Simulation summary

r2SCAN predicts that the (011) surface of Ti2AsH [Cmcm] has a work function of 3.75 eV.
an optimally tuned hybrid (PBE-based) gives tetragonal CuBe2GaTe4 [I-42m] a tuned share of exact exchange at short range of 30.6 % and a spread of the Wannier function that it's tuned on of 6.51 Å².
optB88-vdW predicts that trigonal Ga2SbSe [P-3m1] has a volume of 28.0 Å³/atom.
r2SCAN gives monoclinic Sr2CaAl2N4 [C2/c] a shear modulus of 65 GPa and a Young's modulus of 164 GPa.
r2SCAN predicts that Ba2ZrNbO6 [R3] has an electronic permittivity by r2SCAN of 5.25.
r2SCAN predicts that orthorhombic BaB8C2N6 [Pnnm] has a formation energy of -1.03 eV/atom.
r2SCAN gives rhombohedral Ti2Ta2AlC3 [R-3m] a shear modulus of 165 GPa and a Young's modulus of 398 GPa.
r2SCAN predicts that rhombohedral TlIn2Ga2O6(AsO4) [R-3] has a shear modulus of 59 GPa and a Young's modulus of 156 GPa.
r2SCAN predicts that orthorhombic TiRu7O16 [Immm] has a shear modulus of 106 GPa and a Young's modulus of 279 GPa.
r2SCAN gives monoclinic Ca2CuNbO6 [P21/c] a volume of 11.4 Å³/atom.
r2SCAN+rVV10, against HSE06's band edges gives an O-on-F substitution in monoclinic NiPdF8 [C2] a peak energy of the acceptor's emission of 2.22 eV and a defect's classical barrier to capture of 9.43 eV.
r2SCAN+rVV10 gives rhombohedral BaLu2Te4 [R-3m] (element: Te) an energy of a vacancy of Te in a face of 3.87 eV.
HSE06 predicts that triclinic Bi4Ge4O10(BO4)(AsO4) [P-1] has a formation energy of -1.52 eV/atom.
r2SCAN+rVV10 gives trigonal BaPbSnTeSe2 [P3m1] a shear modulus of 24 GPa and a Young's modulus of 62 GPa.
r2SCAN+rVV10 gives Ag2SnCl6 [R-3] a formation energy of -0.99 eV/atom.
HSE06 predicts that triclinic Sc4Hf3O12 [P-1] has a theoretical least direct gap of 6.08 eV.